Computed values

hexagonal Rb3Sb / r2SCAN+rVV10 / in-plane (ab) electron effective mass 0.19 m0 / effective mass of electrons along the crystallographic c axis 0.14 m0
KNO [No. 12] / r²SCAN / electron effective mass along the b axis 1.7 m0 / effective electron mass at 3° to the c direction 3.2 m0 / electron effective mass m* along a direction tilted 3° from the reciprocal axis a* 25 m0
Hf2Pd2InSb [No. 122] / r²SCAN / in-plane (ab) electron effective mass 0.53 m0 / effective mass of electrons along the crystallographic c axis 0.61 m0
Mg2FeWO6 [No. 14] / r2SCAN+U / effective mass m_n* for electrons 10° away from [10−1] 2.0 m0 / effective mass m_n* for electrons 27° away from [101] 2.8 m0 / electron effective mass along the b axis 4.1 m0
Tl2TiS3 [No. 11] / r2SCAN+rVV10 / electron effective mass along the b axis 0.77 m0 / effective mass m_n* for electrons 5° away from [10−1] 2.8 m0 / effective mass m_n* for electrons 10° away from [101] 13 m0
C3H9N3O3 [No. 2] / r2SCAN+rVV10 / electron effective mass at 24° from the b axis 4.0 m0 / effective mass m_n* for electrons 23° away from [101] 6.1 m0 / effective mass m_n* for electrons 22° away from [11−1] 9.0 m0
Na4BeF6 [No. 9] / r²SCAN / effective mass m_n* for electrons 4° away from [10−1] 0.63 m0 / electron mass transverse to that direction 0.64 m0
YSnF7 [No. 4] / r²SCAN / effective mass m_n* for electrons 3° away from [10−1] 0.79 m0 / electron effective mass along the b axis 0.81 m0 / effective mass m_n* for electrons 15° away from [101] 0.95 m0